First-principles data

Crystal, Space group, System, Functional, Remark, Surface energy [J m⁻²], observed
Sb4SeTe5, Cm, "(010) surface, 6.3 Å film", r2SCAN, doubtful: it includes the strain energy of another functional's geometry, 0.33, -
IrMoO5, Amm2, "(010) surface, 9.8 Å film", PET-MAD-S 1.6 (machine-learned potential), -, 0.85, -
Mo2Ta, "Fmmm, no. 69", "(1 0 0) slab, 6.3 Å film", MACE-MPA-0 (machine-learned potential), -, 3.34, -
Cu2AgCo, "P-6m2, no. 187", "(11-20) slab, 5.2 Å film", EAM (force field), -, 1.46, -
Cu (copper), -, "(1 1 0) slab, 10.1 Å film", PET-MAD-S 1.6 (machine-learned potential), -, 1.86, Cu (Fm-3m): mean surface energy = 1.72 J/m² (solid at melting point)
Ni2LaSi, "R-3m, no. 166", "(11-20) slab, 8.0 Å film", r2SCAN, -, 1.53, -
corundum-type indium sesquioxide, "R-3c, no. 167", "(0001) slab, 9.6 Å film", MACE-MPA-0 (machine-learned potential), -, 1.13, -
AlScN2, "P3m1, no. 156", "(11-20) slab, 5.0 Å film", PBE, -, 1.54, -
MoWTa, "Fmm2, no. 42", "(1 0 0) slab, 4.7 Å film", PBE, -, 3.65, -
GaN (gallium mononitride), -, "(10-10) slab, 8.3 Å film", Stillinger-Weber (force field), -, 2.09, -
Pt2Si3, "P6_3/mmc, no. 194", "(0001) slab, 12.1 Å film", PBEsol, doubtful: it includes the strain energy of another functional's geometry, 1.31, -
Hf2TiMoC4, C2/m, "(010) surface, 4.7 Å film", r2SCAN, doubtful: it includes the strain energy of another functional's geometry, 3.49, -
Ca2BaF6, "Immm, no. 71", "(0 1 0) slab, 8.7 Å film", PET-MAD-S 1.6 (machine-learned potential), -, 0.97, -
rutile chromium(IV) oxide, -, "(1 0 0) slab, 6.6 Å film", LDA, doubtful: it includes the strain energy of another functional's geometry, 1.53, -
VGeSn, Fdd2, "(010) surface, 11.2 Å film", rVV10, doubtful: it includes the strain energy of another functional's geometry, 0.87, -
Rb3Cs3Cl3IBr2, "Cmm2, no. 35", "(0 1 0) slab, 8.7 Å film", PBE, doubtful: it includes the strain energy of another functional's geometry, 0.19, -